crystal	case	theory	remark	shortest O–Hf bond [Å]	largest bond length d(O–Hf) [Å]	d(O–O) to the adsorbate [Å]
F/a-HfO2 at 6.7 F atoms nm⁻²	surface O atom (bonded to 2 Hf, and to O of the adsorbate; 2.3 Å below the adsorbate-free surface's top heavy atom) beside adsorbed atomic O, coverage 0.84 per nm²	r2SCAN+rVV10	one small patch, and a learned potential made the glass; the surface is metastable, as it has a lower form; a bond of the surface opens	2.15	2.16	1.47